Computed values

Within AM05, Na2TaNbO6 (Imm2, no. 44) is found to have a conduction-band effective mass of 0.44 mₑ.